With r2SCAN+rVV10, we obtain for TiN(001) on In2O3(110) (bixbyite structure) (remark: this method failed a lab check: a work of adhesion's change between two substrates) an interfacial work of separation of 1.86 J m⁻², a work of adhesion (capped at twice the metal surface energy) of 1.86 J m⁻² and a contact angle θ of 87 deg.
Calculations on the TaSi2(11−21)–Re(0001) interface with r2SCAN+rVV10 yield an interfacial distance of 1.93 Å.
With dielectric-dependent PBE0, we obtain for amorphous Mg2Nd2O5 on GaAs (remark: a learned potential made the glass; this method failed its lab check; 4f levels left out) a calculated insulator band gap of 5.235 eV.
Calculations on a film of Ge(110) on CuGaSe2(110) with r2SCAN+rVV10 yield a valence band lineup (film measured from the substrate) of 0.52 eV. As measured, the interface of Ge with CuGaSe2 has a valence band offset of 0.62 eV (in size, amorphous Ge on fractured CuGaSe2, staggered gaps, photoemission).
With r2SCAN with HSE06 band edges, we obtain for an AuGa2/GaN(0001) Schottky contact (remark: this method failed its lab check) an electron barrier height of 1.07 eV and a hole barrier height of 2.08 eV.
With r2SCAN+rVV10, we obtain for Pd2Si(0001) with a PtSe2(0001) overlayer an interfacial work of separation of 1.32 J m⁻², a shortest distance across the interface of 2.50 Å and a contact potential difference Φ(film) − Φ(substrate) of 0.40 eV.
With r2SCAN+rVV10, we obtain for MnO2(100) with a SrCuAs(10-10) overlayer an interfacial work of separation of 1.90 J m⁻², a shortest distance across the interface of 1.78 Å and a dipole-induced potential shift at the interface of -3.49 eV.
Calculations on P63/mmc Ru(10-11) on Fddd TiGe2(010) with r2SCAN+rVV10 yield an interfacial work of separation of 3.99 J m⁻², a shortest distance across the interface of 2.42 Å and a contact potential difference Φ(film) − Φ(substrate) of 0.40 eV.
With r²SCAN, we obtain for interfacial F interstitial, NiGe(010) on Ge(001) (areal density 1.55 × 10¹⁴ cm⁻²) (remark: another sort of site lies lower; the Fermi level reaches a band edge; a lone dopant may differ; an idealized interface; this method failed its lab check) a ΔΦBn (doped − undoped) of -0.14 eV.
With r2SCAN+rVV10, we obtain for CsAgO(101) with a ScAl3(111) overlayer (remark: this method failed a lab check: work of separation) an interfacial work of separation of 1.21 J m⁻².
Calculations on Cu2HgGeS4(001) with a Bi2GeO5(100) overlayer with r2SCAN+rVV10 yield an interfacial work of separation of 0.59 J m⁻², a shortest distance across the interface of 2.14 Å and a dipole-induced potential shift at the interface of -0.23 eV.
Calculations on the baddeleyite-type ZrO2(001)–Al(001) interface with r2SCAN+rVV10 yield an interfacial distance of 1.51 Å.